Calculated properties

monoclinic Tl4CeTe4 (C2/m) was studied in r²SCAN+rVV10, where its cell volume per atom equals 35.5 Å^3/atom.
orthorhombic HfCrCo (Amm2) was studied in r2SCAN, where its Bader volume averaged over Hf sites equals 14.5 Å³, its Bader volume averaged over Cr sites equals 14.0 Å³ and its Bader volume averaged over Co sites equals 15.2 Å³.
orthorhombic Ti4Ru3Cu (Pmmm) was studied in r2SCAN, where its mean net atomic charge of Ti from Bader analysis equals 1.40 e, its mean net atomic charge of Ru from Bader analysis equals -1.54 e and its mean net atomic charge of Cu from Bader analysis equals -0.97 e.
BaW4O12 (Im-3m) was studied in HSE06, where its calculated bandgap energy equals 0.00 eV.
orthorhombic AgCuSn2Te4 (Fmm2) was studied in r²SCAN+rVV10, where its small-sphere absorption in water over the 400–700 nm range equals 12 μm²/μm³ and its small-sphere absorption in water over the 700–1350 nm range equals 5.0 μm²/μm³.
V2Ni (P42/mnm) was studied in r2SCAN, where its V 3d partial density of states at the Fermi level per eV per V atom equals 1.11 and its Ni 3d partial density of states at the Fermi level per eV per Ni atom equals 0.65.
monoclinic PuH2Br6 (C2/c) was studied in r²SCAN+rVV10, where its density-of-states mass of conduction electrons equals 14 m0, its effective density of states for electrons at room temperature equals 1.3e+21 cm⁻³, its gap to the next-higher conduction band in the same spin channel equals 0.00 eV, its effective mass of a hole (m*h) equals 9.1 m0, its m*_DOS,h equals 11 m0 and its NV (300 K) equals 8.7e+20 cm⁻³.
Within r²SCAN+rVV10, Sr2MnAu3Sb4 (P-4m2) is found to have a relative change in magnetic moment per unit volumetric strain, (dM/M)/(dV/V) of 0.32 and a bulk modulus of 68.2 GPa.
orthorhombic NaH2AsO4·H2O (P212121) was studied in r2SCAN, where its calculated direct gap Eg^dir equals 4.91 eV.
Within r2SCAN, cubic Ta3Al2C (P4132) is found to have an imaginary part of the dielectric constant due to interband transitions at 3 eV of 17 and an imaginary part of the dielectric constant due to interband transitions at 5 eV of 11.
tetragonal ZrIrCu2 (I4/mmm) was studied in r2SCAN, where its bulk elastic modulus equals 186 GPa.
Within r2SCAN, tetragonal NbMn4P2 (P42/mnm) is found to have a mean net atomic charge of Nb from Bader analysis of 1.29 e, a mean net atomic charge of Mn from Bader analysis of 0.33 e and a mean net atomic charge of P from Bader analysis of -1.30 e.